Simulation summary

Formula & Case & Functional & Remark & Stable charge state throughout the Si band gap [e] \\
\hline
an O vacancy near the interface of SiO2 on Si(001) (model 3) & 5.6 Å into the amorphous SiO2 from interface 1 & TASK & one site in one model; shallow levels aren't counted & 0.00 \\
a Si dangling bond (backed by three Si) with Sb in place of the Si near the interface of Si2N2O on Si(001) & 1.0 Å into the Si from interface 2 & HISS & one site in one model; shallow levels aren't counted & 0.00 \\
a Si dangling bond (backed by three Si) with As in place of the Si near the interface of HfO2 on Si(001) & 0.6 Å into the Si from interface 1, the upper (001) face of Si against HfO2 & r²SCAN & one site in one model; shallow levels aren't counted & 0.00 \\
interstitial C near the Si(001)/Si₄O₅N₂ interface & 0.7 Å into the Si from interface 2, bonded to 1 H + 3 Si at charge +2, bonded to 3 Si at charge -2 & TASK & one site in one model; shallow levels aren't counted & 0.00 \\
O vacancy with added 2 F near the interface of Al-doped HfO2/SiO2 on Si(001) & 0.5 Å into the amorphous SiO2 from interface 2, the first interface of SiO2 with HfO2 & HSE & one site in one model; shallow levels aren't counted & 0.00 \\